Computed values

[r2SCAN] Hf2Ir6B [Fm-3m]: E_form = -0.92 eV/atom
[r²SCAN+rVV10] Fr2Te [Fm-3m]: electron effective mass mn* (density of states) = 0.28 m_0, effective density of states at the conduction band edge at 300 K = 3.7e+18 cm⁻³, energy separation between the two lowest conduction bands = 1.96 eV, valence-band hole effective mass = 2.3 m_0, density of states effective mass of holes = 8.8 m_0, 300 K effective density of valence-band states NV = 6.6e+20 cm⁻³
[r2SCAN] HfZrBiAs [P-3m1]: unscreened Drude ħω_p = 2.35 eV, unscreened plasma energy (minimum over polarisation directions) = 2.08 eV, lowest bulk plasmon energy = 17.61 eV, solar energy absorption of an opaque layer = 48 %, T_vis of a 10 nm film = 27 %, width of the hyperbolic region = 0.00 eV
[r2SCAN] SrPd5Si3 [Cmcm]: E_form = -0.73 eV/atom
[r²SCAN shifted to the HSE06 gap] PuO(AsO4) [C2/c]: refractive index extrapolated to infinite wavelength = 1.99, high-frequency relative permittivity = 3.95, optical constant n at 589 nm = 2.06, double refraction at long wavelengths = 0.223, Δn at 589 nm = 0.257, Abbe value = 16
[HSE06] CaYCuSeS2 [Cmcm]: theoretical energy gap = 2.10 eV
[r²SCAN+rVV10] SrAgNpTe3 [P21/m]: net magnetic moment μ = 0.67 μB/atom
[r²SCAN+rVV10] Ba6Sb2AsS [P21/c]: theoretical band-gap energy (incl. SOC) = 0.00 eV
[r2SCAN] Ti8FeCo2 [C2/m]: reflectance at a wavelength of 450 nm = 57 %, reflectance at a wavelength of 550 nm = 57 %, reflectance at a wavelength of 633 nm = 55 %, reflectance at a wavelength of 650 nm = 55 %
[r²SCAN+rVV10] MgSb [Pbca]: size of the Sb NMR quadrupolar coupling CQ = 543 MHz, highest nuclear quadrupole resonance frequency of antimony = 163 MHz
[r2SCAN] CaRhGe2 [Immm]: rhodium 4d occupation number per atom = 8.5, occupied Rh 4d band centre relative to EF = -2.62 eV, germanium 4s occupation number per atom = 1.5, occupied Ge 4s band centre relative to EF = -8.52 eV, germanium 4p occupation number per atom = 2.9, occupied Ge 4p band centre relative to EF = -2.87 eV
[r2SCAN] NaCr(SeO4)2 [C2/m]: mean Na Bader volume = 9.0 Å^3, mean Cr Bader volume = 7.7 Å^3, mean Se Bader volume = 8.3 Å^3, mean O Bader volume = 15.3 Å^3
[r²SCAN+U] Ca3CeMn4O12 [Pm]: net magnetization = 0.75 T, DOS spin polarization at EF = 100 %
[r²SCAN+U+rVV10] Cs3FeBr5 [I4/mcm]: 300 K effective density of valence-band states NV = 3.1e+20 cm⁻³, valence-band separation Ev1 − Ev2 within the VBM spin channel = 0.00 eV, energy spacing ΔE between the α- and β-spin valence-band tops = 0.46 eV
[r2SCAN] ordered Hf0.5Ti0.5O2 [P1]: bulk-to-shear modulus ratio = 2.46, longitudinal elastic wave velocity (vl) = 6.35 km s⁻¹, sound velocity vT (shear mode) = 3.26 km s⁻¹, Debye velocity = 3.65 km s⁻¹, TD = 486 K, glass limit of κ_lat = 1.4 W/(m·K)
[r2SCAN] ThCd2Pb [P4/mmm]: lead 6s occupation number per atom = 1.6, occupied Pb 6s band centre relative to EF = -8.78 eV, lead 6p occupation number per atom = 3.0, occupied Pb 6p band centre relative to EF = -2.41 eV